formula, space group, system, method, density of states within about 0.4 eV of the Fermi level [states/eV per atom]
SnPtS2Te2, Imm2, +2% uniaxial strain along [010], mBEEF, 0.179